DFT-HSE06 run on Sc3Rh4Cu (R-3m), neutral rhodium antisite on the scandium site (8-fold site), 32-atom supercell finished: electronic density of states near the Fermi level (within about 0.4 eV) = 0.433 states/eV per atom
DFT-r2SCAN run on Ni3Fe (P4/nmm), (100) facet, slab thickness = 4.9 Å finished: surface energy per unit area = 2.55 J/m2
optPBE-vdW run on ordered Sr0.5Ca1.5Zn (P4mm) finished: electronic density of states near the Fermi level (within about 0.2 eV) = 0.820 states/eV per atom
DFT-PBEsol run on TiMo3Ga2C2 (P3m1) finished: lowest zone-centre optic mode frequency (negative when imaginary) = 86.02 cm⁻¹
DFT-r2SCAN run on CsLi3Ta2Nb2S12 (C2/m) finished: average volume per atom = 20.0 Å³ per atom
MACE-MPA-0 (machine-learned potential) run on Fe6AlGe (P4/mmm), As substituting for Ge, 1 in 4 finished: ΔE_sub = 0.35 eV
DFT-r2SCAN run on V2Mo3Cr4 (P-3m1) finished: unit-cell parameter a = 4.209 angstrom, c-axis lattice parameter = 7.740 angstrom, ρ_calc = 8.357 g/cm³, average nearest-neighbor distance ⟨d_NN⟩ = 2.536 angstrom, shortest interatomic distance = 2.518 angstrom
r²SCAN+D3(BJ) run on Hf3S2SeTe3 (Cm), Ta substituting for Hf (next to 2 S, 1 Se and 3 Te), 1 in 9 finished: unit-cell parameter a = 14.93 angstrom, lattice constant b = 3.774 angstrom, c-axis lattice parameter = 9.107 angstrom, ⟨d⟩ from the doped site to its 6 NNs = 2.670 angstrom, atomic volume change ΔΩ/Ω_0 = -1.749 %